We ran r2SCAN on Y2Ni4GeP3 in P4mm, no. 99 and found that its magnetic moment is 0.00 μB per atom.
We ran a search for surface states (r²SCAN+rVV10) on SiTe in Cmc2_1, no. 36 and found that its computed in-gap extent of unoccupied surface states below the bulk CBM is 0.00 eV, its computed band gap narrowing due to occupied surface states is 0.00 eV and its computed energy range of the band gap covered by surface states is 0.00 eV.
When the (001) facet of La2SnTe in C2/c, no. 15 is calculated with r2SCAN (remark: on (001), next to La and Sn), the final-state energy for H2 dissociation onto adjacent sites (r2SCAN) is 0.17 eV.
We ran r²SCANh on Bi7Cd16ScSb8O48 in R3 and found that its computed fundamental gap including spin–orbit effects is 3.13 eV, its D_calc is 7.78 g/cm3 and its energy relative to competing phases is 36 meV/atom.
When the (001) surface of ScHf3S6 in C2/m is calculated with r²SCAN+rVV10, the work function φ is 2.76 eV.
We ran r2SCAN on Yb3PbO in Pm-3m and found that its enthalpy of formation is -1.71 eV per atom.
We ran a hydrogen-like model (on r²SCAN+rVV10's band mass) on Li at an interstitial site (Li_i) in Sb2SiTe4 in R-3m, no. 166 (remark: a hydrogen-like estimate) and found that its position of the defect's donor level below E_CBM is 0.00 eV and its ionisation energy of the defect's deepest level with respect to the closer band edge is 0.00 eV.
When the (0001) facet of HfFe6Ge6 in P6/mmm, no. 191 (sites: 1) is calculated with RPA, on RPBE's structures, the CH3 adsorption energy E_ads calculated within the random-phase approximation (RPA) is 0.58 eV.
We ran r²SCAN+rVV10 on TaSe4 in P4/mcc and found that its magnetic moment is 0.00 μB per atom.
We ran r2SCAN on AgSbS in Pnma, no. 62 and found that its enthalpy of formation is -0.14 eV per atom.
When the (100) facet of MoPt in Pmma, no. 51 (sites: 1) is calculated with RPA, on RPBE's structures, the CO adsorption energy E_ads calculated within the random-phase approximation (RPA) is -1.37 eV.
When Ni7Cu2 in P-31m, no. 162 is calculated with r2SCAN, the volume is 10.7 Å^3/atom.
We ran r2SCAN on the (154) facet of YZr4N6 in Cmcm, no. 63 and found that its surface energy is 1.94 J/m2.
We ran r2SCAN on the (-121) facet of Ni3Pt2 in P-1, no. 2 and found that its work function φ is 5.09 eV.
We ran RPA on RPBE's orbitals, for r²SCAN's lowest face on wurtzite GaN in P63mc and found that its surface energy γ (RPA) is 1.99 J/m2.
When the (111) facet of L12 TiIr3 in Pm-3m, no. 221 is calculated with r2SCAN (remark: on (111), with the saddle 0.36 eV below the gas), the r2SCAN H2O(g) dissociative chemisorption barrier is 0.00 eV.